DFT results

r2SCAN meta-GGA predicts that Ag2Au (Immm) has a ρ of 13.17 g cm⁻³, an average nearest-neighbor distance of 2.898 Å, an a of 2.898 Å, a lattice parameter b of 4.130 Å, a unit cell dimension c of 8.695 Å and a mean Ag-site bond distance (CN = 12) of 2.905 Å.